1. C2NY6 (C2/m): r2SCAN+rVV10 net magnetic moment μ 0.11 μB/atom
2. CaCrO3 (Pnma): r2SCAN+U net magnetic moment μ 0.00 μB/atom
3. Ni2GaO4 (Fd-3m): DFT-r2SCAN net magnetic moment μ 0.43 μB/atom
4. AsNV3 (Cmcm): DFT-r2SCAN net magnetic moment μ 0.00 μB/atom
5. AgCl4Pd (P-1): r2SCAN+rVV10 net magnetic moment μ 0.00 μB/atom
6. C18H4CuF10N2O4 (P-1): r2SCAN+rVV10 net magnetic moment μ 0.00 μB/atom
7. spinel Ni3O4: r2SCAN+U net magnetic moment μ 0.00 μB/atom
8. InO8V3 (P1): r2SCAN+U net magnetic moment μ 0.17 μB/atom
9. CCaMn (P4/nmm): r2SCAN+rVV10 net magnetic moment μ 0.00 μB/atom
10. Ba2Gd2O5 (P4mm): DFT-r2SCAN net magnetic moment μ 0.00 μB/atom
11. FeH10C8O12 (P-1): r2SCAN+U+rVV10 net magnetic moment μ 0.13 μB/atom
12. Sr2RhO4 (I4/mmm): DFT-r2SCAN net magnetic moment μ 0.16 μB/atom
13. Fe2TaTe3 (P21/m): r2SCAN+rVV10 net magnetic moment μ 0.79 μB/atom
14. F7TcTl3 (Cm): r2SCAN+rVV10 net magnetic moment μ 0.00 μB/atom
15. F6Ga2Np (P-3m1): r2SCAN+rVV10 net magnetic moment μ 0.00 μB/atom
16. rhombohedral perovskite CrLaO3: r2SCAN+U net magnetic moment μ 0.00 μB/atom
17. langasite-type Fe3O14SbSi2Sr3: r2SCAN+U net magnetic moment μ 0.22 μB/atom
18. Gd2ZnO4 (C2/m): DFT-r2SCAN net magnetic moment μ 0.00 μB/atom
19. Br8CaMn3 (R-3m): r2SCAN+U+rVV10 net magnetic moment μ 0.00 μB/atom
20. AlRuO4 (P21/c): DFT-r2SCAN net magnetic moment μ 0.00 μB/atom
21. Magnéli phase O15V8: r2SCAN+U net magnetic moment μ 0.43 μB/atom
22. BaO11V6 (P63/mmc): DFT-r2SCAN net magnetic moment μ 0.56 μB/atom
23. NbP2S6 (P1): r2SCAN+rVV10 net magnetic moment μ 0.11 μB/atom
24. Br4LiU (C2/m): r2SCAN+rVV10 net magnetic moment μ 0.00 μB/atom